Calculated properties

Formula; Symmetry; System; Theory; Remark; Result
amorphous HfO₂ with 6.7 OH groups/nm²; -; C atom (bonded to 3 H and N) of intact adsorbed HNEtMe, coverage 0.84 per nm²; r2SCAN ΔSCF on r2SCAN+rVV10 geometries; "its lab check passed, but had no case like this; one small patch, and a learned potential made the glass"; C 1s core-level binding energy (CLBE, from the surface's pre-adsorption vacuum level, aligned to one measured peak) 290.45 eV
(111)-oriented polar orthorhombic HfO₂ (space group Pca2_1) between short-circuited (0001)-oriented ruthenium electrodes; -; 6 cation planes thick, hcp Ru strained to fit the film, abrupt single-domain model, polarization counted from cubic fluorite, with 1/2 N added for each outermost cation at its top interface; PBEsol on r2SCAN+rVV10 geometries; "not checked against measurements; such voltages were far off in lab checks, mostly with the wrong sign"; internal bias voltage at zero displacement field (top minus bottom electron barrier height) 0.23 V
Al(CH₃)₂ on NiAl(110) (Al/Ni termination) precovered by N,N′-dimethylacetamidinate at 3.0 per nm²; -; 1.64 nm² cell, Me-amd: N,N'-dimethylacetamidinate; RPBE//rev-vdW-DF2; "the same calculation in rev-vdW-DF2 missed its lab check on clean surfaces; the clean surface's cell may differ in width"; ΔE_ads relative to the clean surface (positive = weaker adsorption) 1.90 eV
a-InGaZnO (In:Ga:Zn = 1:4:1); -; "In atom (bonded to 6 O; 3.85 Å from the defect) at an O vacancy (charge 0; the missing O was bonded to 1 In, 2 Ga and 1 Zn; nearest metals Ga at 1.5 Å, Zn at 1.8 Å, In at 2.3 Å, Ga at 2.8 Å and Zn at 3.1 Å)"; LAK on r2SCAN geometries; "such values missed their lab check, which had only other elements; a learned potential made the glass"; C_Q (e²qQ/h) of ¹¹⁵In -120 MHz
gas-phase reaction of CuI with CH₃CH₂I giving the oxidative-addition product Cu(C₂H₅)I₂; -; -; ωB97X-D3(BJ); "a species has a lower, rearranged form; the path may end in a higher isomer of the product; a species is a high-lying triplet, not what would really form"; "product C-I distance for the bond that was broken 4.19 Å; residual C···I Mayer bond order in the product after cleavage of that bond 0.00; length of the new copper–carbon bond in the reaction product 2.02 Å; Cu-C Mayer BO (bond formed, product) 0.68; length of the new copper–iodine bond in the reaction product 2.48 Å; Cu-I Mayer BO (bond formed, product) 0.70"
Q³ α-cristobalite SiO₂(101) surface (4.9 SiOH nm⁻²); -; band of the O-H stretch of weakly hydrogen-bonded OH bonded to Si (2 modes per cell) at the reacting site after the step O-H* + SiMe3(NMe2) → O-SiMe3* + HNMe2, 1.6 nm² cell; r2SCAN+rVV10; "such values missed their lab check in r2SCAN+rVV10; the product may have lower forms"; "intensity-weighted mean harmonic frequency 3776 cm^-1; ν̃_harm with H replaced by ²H 2750 cm^-1"
monoclinic zirconium dioxide; P2₁/c, monoclinic; Si_Zr–Hᵢ center, charge 0, spin 1/2, about C1 symmetry, nucleus: Zr with 7 O at 2.04 to 2.27 Å, 3.37 Å from the atom with the most spin; r2SCAN on HSE06 geometries; "this charge is never the stable one; the isotropic part is numerically unsure by about 3 MHz; the isotropic part lacks core polarization; in a test radical the isotropic part was over 25% off the all-electron value"; isotropic component of the ⁹¹Zr hyperfine tensor -6.46 MHz
iron atom replacing zirconium in a free-standing 1T-ZrSe₂ monolayer; -; -; r2SCAN+rVV10; "a shallow level, mostly set by the cell's size; depends on the cell's size; such values missed their lab check"; "transition level ε(-/0) measured from the VBM 0.16 eV; transition level ε(-/0) measured down from the CBM 0.68 eV; absolute (0/-1) transition level (vacuum level = 0) -5.83 eV"
3R-molybdenum disulphide; -; I_S center, on the 3a site with 3 Mo neighbours at a mean 2.40 Å, in the growth that favours it most, with chemical potentials relative to the elements of -1.06 eV for I and -1.49 eV for S; r2SCAN+rVV10 with HSE06 band edges; "not converged with the cell's size; not checked against measurements"; "formation energy in the +1 charge state with the Fermi level at the valence band maximum 1.14 eV; formation energy in the 0 charge state with the Fermi level at the valence band maximum 2.16 eV; formation energy in the -1 charge state with the Fermi level at the valence band maximum 3.49 eV; midgap formation energy 1.85 eV"
uncovered GaN(101̄0); -; band of the symmetric Si-C stretch of CH3 bonded to Si (one mode per cell) at the reacting site after the step SiMe3(NMe2) → SiMe3* + NMe2*, 1.0 nm² cell; r2SCAN+rVV10; the product may have lower forms; "average length of the stretching bonds 1.893 Å; Cartesian interatomic force constant along the bond 13.0 eV/Å²"
α-aluminum oxide; R3̄c, rhombohedral; Ag_Al center, charge 0, spin 1, about C3 symmetry, nucleus: Al with 6 O at 1.85 to 1.97 Å, 2.84 Å from the atom with the most spin, mean of 3 alike; r2SCAN on HSE06 geometries; the isotropic part lacks core polarization; "a_iso(²⁷Al) -4.71 MHz; ²⁷Al anisotropic hyperfine constant b (A∥ = a + 2b) 0.45 MHz"
the gas-phase dissociation TiCl4(NCMe) → TiCl4 + MeCN; -; NCMe: acetonitrile; CCSD(T)//ωB97X-D3(BJ); "not checked against measurements; some of this molecule's thresholds have a large triples correction"; bond dissociation energy at 0 K 0.40 eV
germanium; Fd3̄m, cubic; substitutional Ag on the Ge site at the 30° Shockley partial dislocation, Burgers vector 1/6⟨112⟩, line along ⟨110⟩, glide plane (111), core structure: glide set, with its core atoms paired along the line, one defect per 16.1 Å of line; DFT-r2SCAN; this method missed its lab check in Si; binding energy to the dislocation in charge state -1 (positive = attractive) 1.30 eV
cubic boron arsenide; F4̄3m, cubic; Geᵢ center, in the lowest form on its migration path; DFT-HSE06; not checked against measurements; relaxation volume of the defect with charge 0 30.8 Å3
the reaction MoCl5* → MoCl4* + Cl* on Si-terminated tetragonal MoSi2(112) precovered with 6.5 CH3 per nm²; -; 1.24 nm² cell; rev-vdW-DF2; "the layer has a lower arrangement that the search missed; the surface itself rearranges; may include a further rebuilding of the surface"; "Mo–Cl distance in the transition state, breaking bond 2.99 Å; ν‡ (magnitude of the imaginary frequency, fixed slab) 97 cm^-1; net atomic Bader charges summed over the adsorbate in the transition state -0.71 e; ZPE correction to Ea,fwd -0.01 eV"
β-Si₃N₄(0001) with surface densities of 6.0 nm⁻² for NH₂ and 6.0 nm⁻² for NH; -; band of the antisymmetric Si-N stretch of N bonded to Hf and two Si (one mode per cell) at the reacting site before the step N-H* + N-HfCl3* → (N)2HfCl2* + HCl (earlier: HfCl4 binds at N-H and loses Cl as HCl), 1.5 nm² cell; DFT-PBEsol; such values missed their lab check in r2SCAN+rVV10; wave number (harmonic) 1032 cm^-1
Ti(N(CH₃)₂)3* ⟶ Ti(N(CH₃)₂)2* + N(CH₃)₂* over Si/Ti-terminated Ti₅Si₃(0001); -; -; rev-vdW-DF2; "this method missed its lab check; the program warned about an electronic state"; energy barrier for the surface reaction from the adsorbed initial state 0.37 eV
the gas-phase protolysis Ti(NH2)Cl3 + NH3 → Ti(NH2)2Cl2 + HCl; -; -; ωB97X-D3(BJ); -; "first reactant's reacting Ti–Cl bond length 2.18 Å; Mayer bond order of the reacting Ti-Cl bond in the first reactant 1.13; first reactant's Hirshfeld charge on titanium 0.47 e; R_H–N (reacting bond in reactant 2) 1.01 Å; second-reactant Mayer bond order for the H–N bond that undergoes reaction 1.00"
vapor-phase conversion of AlH(CH₃)₂ to Al(N(CH₃)₂)(CH₃)₂ by protonolysis with HN(CH₃)₂ (byproduct H₂); -; -; PW6B95-D3(BJ)//ωB97X-D3(BJ); -; molar reaction enthalpy ΔrH at T = 298 K -87.0 kJ mol⁻¹
hexagonal lanthana; -; Hᵢ center, charge -1, D3d symmetry, local vibrational mode: the 2nd highest of 3; RPBE at r2SCAN's lattice; -; harmonic vibrational frequency (70-site supercell, single k-point) 723 cm^-1
bare cubic TaN(100), distorted; -; "surface Ta atom (bonded to 5 N, and to Si of the adsorbate; 0.5 Å below the adsorbate-free surface's top heavy atom) beside intact adsorbed SiF4, coverage 0.65 per nm²"; r2SCAN+rVV10; "the thin slab distorts; the surface is metastable, as it has a lower form; partly dissociated, with a bond stretched by over 18%"; "minimum Ta–N bond length 2.16 Å; longest Ta–N bond 2.34 Å; d(Ta–Si_ads) 2.69 Å"
migration of P along a Σ3 [11̄0](111) symmetric tilt grain boundary in fcc-Rh; -; -; DFT-r2SCAN; this method missed its lab check; "P_Rh–V_Rh pair migration barrier along [11̄0] 0.67 eV; P_Rh–V_Rh pair migration barrier along [112̄] 0.67 eV; Em of the P interstitial/interstitialcy along [11̄0] 1.46 eV; Em of the P interstitial/interstitialcy along [112̄] 1.46 eV"
BH₃* on Ru(0001) bearing 3.1 pre-adsorbed N,N′-dimethylacetamidinate (Me-amd) ligands per nm²; -; 1.59 nm² cell, Me-amd: N,N'-dimethylacetamidinate; r2SCAN+rVV10//rev-vdW-DF2; "the same calculation in rev-vdW-DF2 missed its lab check on clean surfaces; the clean surface's cell may differ in width"; ΔE_ads relative to the clean surface (positive = weaker adsorption) 0.44 eV
dysprosium(III) oxide; Ia-3, No. 206; Si-for-Dy substitution, Wyckoff 24d, CN = 6 (O), d_avg = 2.28 Å, optimal growth conditions for incorporation, μ_Si = μ_Si(element) + (0 eV), μ_Dy = μ_Dy(element) + (-2.05 eV); r2SCAN with HSE06 band edges; "the guest's 4f shell is frozen; not checked against measurements"; "formation energy in the +1 charge state with the Fermi level at the valence band maximum -1.47 eV; midgap formation energy 1.25 eV"